Simulation summary

Task: estimate the r²SCAN with semicore states result for an In atom (bonded to 5 O at 2.02 to 2.63 Å) in a-InGaZnO4 (no defects, quench #7) (remark: such values missed their lab check, which had only other elements; a learned potential made the glass; the sign means little, as η is near 1).
Answer: ¹¹⁵In NQCC (C_Q) 49 MHz

Q: What does LAK on r²SCAN geometries give for silicon (space group Fd-3m) substitutionally doped with tin to 2.3×10²⁰ atoms/cm³ (0.463 atomic percent) (non-SOC calculation, ordered array of neutral impurities, host at its undoped r2SCAN lattice constants) (remark: not checked against measurements)?
A: The shift of the valence band maximum on doping, referenced to the host atomic cores is 0.012 eV, the unfolded weight at the valence band edge E_v is 99 %, the Sn contribution to the valence band maximum is 1.5 %, the shift of the conduction band minimum on doping, referenced to the host atomic cores is 0.000 eV, the fraction of spectral weight preserved at the conduction band edge is 100 % and the Sn contribution to the conduction band minimum is 0.7 %.